transition-state theory on PBEsol with r2SCAN+rVV10's prefactor predicts that an isolated Au adatom at the B-type step (triangular microfacet) on Ag(111) (remark: the same calculation in r2SCAN+rVV10 missed its lab check on barriers) has a rate per path of descending the step by a hop (25 °C) of 250000 s⁻¹, a rate per path of descending the step by a hop (100 °C) of 5.6e+06 s⁻¹, a rate per path of descending the step by a hop (250 °C) of 1.9e+08 s⁻¹ and a rate per path of descending the step by a hop (400 °C) of 1.4e+09 s⁻¹.
transition-state theory on RPBE with r2SCAN+rVV10's prefactor gives an isolated Au adatom at the A-type step (square microfacet) of Ir(111) (remark: the same calculation in r2SCAN+rVV10 missed its lab check on barriers; only a scale, as the barrier is under 3 kT) a rate per path of descending the step by a hop (25 °C) of 3.8e+11 s⁻¹, a rate per path of descending the step by a hop (100 °C) of 4.6e+11 s⁻¹, a rate per path of descending the step by a hop (250 °C) of 5.7e+11 s⁻¹ and a rate per path of descending the step by a hop (400 °C) of 6.4e+11 s⁻¹.